compound & system & functional & remark & vertical transition level for charge -1 to 0 above the VBM of 4H-SiC [eV] & relaxation energy after the vertical transition from charge -1 to 0 [eV] & ΔQ = (Σ m$_{i}$ ΔR_i²)^½ between charge states 0 and -1 [amu^½ Å] \\
\hline
Si on C's site near the interface of nitrided SiO2 on the polar faces of 4H-SiC & 3.1 Å into the 4H-SiC from interface 2, the C face, (000-1), of 4H-SiC against nitrided SiO2, at a site bonded to 4 Si & HSE06 & one site in one model; a metastable level; this method missed its lab check; includes rebonding & 1.32 & 1.70 & 9.7 \\